First-principles data

| compound | symmetry | system | method | remark | energy of substitution [eV] |
|---|---|---|---|---|---|
| ZnS | #156 | substitutional Fe impurity at the Zn site (Fe_{Zn}) (site 1 of 8), 1 in 24 | r2SCAN+rVV10 | doubtful: the run may have ended in a false, metastable or unconverged electronic or spin state | 1.34 |
| Sr5Al6 | P-6m2 | La substituting for Sr (14-fold site), 1 in 20 | r²SCAN | - | -0.64 |
| W2NiB2 | #71 | substitutional Al impurity at the B site (Al_{B}), 1 in 14 | HSE | doubtful: it includes the strain energy of another functional's geometry | 2.50 |
| Ta2O5 | #65 | substitutional As impurity at the Ta site (As_{Ta}), 1 in 12 | r²SCAN | doubtful: it includes the strain energy of another functional's geometry | 7.28 |
| TiNbMoAl | #99 | substitutional Si impurity at the Al site (Si_{Al}), 1 in 8 | HSE | - | -0.38 |
| CsCl-type RuAl | - | substitutional Li impurity at the Al site (Li_{Al}), 1 in 16 | GGA-PBEsol | - | 2.53 |
| Cu3Nb2O8 | P-1 | Ca substituting for Cu (site 1 of 2), 1 in 6 | SevenNet-l3i5 (machine-learned potential) | not the ground state | -5.15 |
| ordered RhGe0.75Si0.25 | #6 | substitutional Pb impurity at the Ge site (Pb_{Ge}) (site 3 of 3), 1 in 12 | r²SCAN | - | 1.24 |
| LaCoBN | #129 | substitutional Al impurity at the B site (Al_{B}), 1 in 8 | HSE | - | 1.26 |
| SiSTe | #2 | substitutional Pb impurity at the Si site (Pb_{Si}), 1 in 12 | OFR2 | doubtful: it includes the strain energy of another functional's geometry | 0.99 |
| L21-TiNi2Al | - | substitutional Pb impurity at the Al site (Pb_{Al}), 1 in 8 | r2SCAN+rVV10 | doubtful: it includes the strain energy of another functional's geometry | 1.99 |
| Mg2Pd3Cu3 | Pmmm | Ag substituting for Cu (next to 4 Cu, 4 Mg and 4 Pd), 1 in 12 | r2SCAN+SOC | doubtful: it includes the strain energy of another functional's geometry | -0.06 |
| Mg3RhPd2Ga3 | #189 | substitutional In impurity at the Mg site (In_{Mg}), 1 in 9 | TM | doubtful: it includes the strain energy of another functional's geometry | 0.17 |
| Ba2HgSbBi | #36 | substitutional Se impurity at the Sb site (Se_{Sb}), 1 in 6 | HSE | doubtful | -1.48 |
| ZrPtSi | #62 | substitutional As impurity at the Si site (As_{Si}), 1 in 8 | PET-MAD-S 1.6 (machine-learned potential) | - | 0.41 |
| BiTaO4 | P-1 | Sb substituting for Bi (site 2 of 2), 1 in 4 | r²SCAN | - | 0.37 |
| Pt5Ni3Cu8 | #12 | substitutional Au impurity at the Pt site (Au_{Pt}) (site 1 of 3), 1 in 15 | HSE | - | 0.56 |
| 211 MAX phase Nb2AlC | - | substitutional Pd impurity at the Nb site (Pd_{Nb}), 1 in 16 | HSE | - | 2.20 |
| Hf5Ge3 | P63/mcm | Ru substituting for Hf (15-fold site), 1 in 20 | GGA-PBEsol | - | 1.72 |
| ScPdGa4 | #11 | substitutional Si impurity at the Ga site (Si_{Ga}) (5-fold site), 1 in 16 | PET-MAD-S 1.6 (machine-learned potential) | - | 0.27 |
| Cu3Au-type Mn3Ge | - | substitutional Co impurity at the Mn site (Co_{Mn}), 1 in 24 | r²SCAN | - | -0.39 |
| YMnRuC2 | I-4m2 | Mo substituting for Ru, 1 in 5 | r²SCAN | doubtful: it relaxed to a cell whose proportions differ from the given one's by over 8% | 0.20 |
| ordered PbS0.375Se0.375Te0.25 | #6 | substitutional Sn impurity at the Pb site (Sn_{Pb}) (site 1 of 8), 1 in 16 | GGA-PBEsol | - | 0.23 |
| Sc2CrC2 | #12 | substitutional Mn impurity at the Cr site (Mn_{Cr}), 1 in 6 | HSE | doubtful: it includes the strain energy of another functional's geometry | 0.76 |